First-principles data

polar orthorhombic (Pca21) ZrO2 with Ca on 3.12% of the cation sites and compensating vacancies on 1.56% of the O sites, (001) film at +3% biaxial strain, one quasi-random Zr31CaO63 cell, single domain, axis 1 the long one and 3 along the polarization as counted from fluorite
functional: r2SCAN+rVV10
clamped-ion piezoelectric constant e33: 0.53 C/m²
internal-strain part of the piezoelectric constant e33: -2.95 C/m²
clamped-ion elastic constant C33: 387 GPa